DFT results

hydroxylated (101) face of α-cristobalite (SiO₂) bearing 4.9 Q³ silanols per nm², etch step (*O)3SiF + HBr(g) → (*O)2SiBrF + *OH (HBr breaking the Si-O back bond), lateral cell size: 1.63 nm² / r2SCAN+rVV10 (remark: charges from the smooth valence density) / net Bader charge on the atoms originating from the gas at the transition state: 0.00 e / Σq_Bader (gas-derived atoms, products adsorbed): 0.01 e
β-Si3N4(0001) with 6.0 NH2 and 6.0 NH per nm², etch step (*N)2(*NH)SiF + PF5(g) → (*N)2SiF2···*NH(PF4) (PF5 adding across the Si-N back bond (to *NH)), 1.50 nm² cell / r2SCAN+rVV10 (remark: other bonds change too; the saddle covers only a later part of the step; charges from the smooth valence density) / net Bader charge on the atoms originating from the gas at the transition state: -0.32 e